Simulation summary

crystal  symmetry  case  method  remark  result
CaZnO2  R3m  R3m order with 38% unlike pairs  HSE03  doubtful: it includes the strain energy of another functional's geometry  energy relative to the R-3m order with 25% unlike pairs -4.950 meV/atom
SbB3N4  Pmm2  -  DFT (LDA)  -  density of states within about 0.2 eV of the Fermi level 0.204 states/eV per atom
SnO  -  two-dimensional structure, in-plane strain: +6%, biaxial  DFT-PBE  -  energy relative to the unstrained cell 48.87 meV/atom; mean in-plane stress, positive in tension 3.152 N/m
LaOBiS2  -  two-dimensional structure, in-plane strain: +2%, biaxial  DFT-PBE  -  electron affinity 4.43 eV
ZnBa2Ca2Pd3O8  P4/mmm  -  DFT-PBE  doubtful: it includes the strain energy of another functional's geometry  formation energy -1.62 eV/atom
LuRu2Si2  I4/mmm  -  DFT (LDA)  -  theoretical band gap 0.00 eV
MgCdZn2O4  Pm  under biaxial strain of -0.8% in the (001) plane  DFT (LDA)  -  hole mass (harmonic mean over directions) 0.419 m_e
Li7Ge2  Cmmm  -  PET-OMAD-S (machine-learned potential)  -  volume 14.8 Å³/atom